DFT (PBE) run on cubic HfO2 [Fm-3m] finished: energy relative to the Pca21 structure = 55.66 meV/atom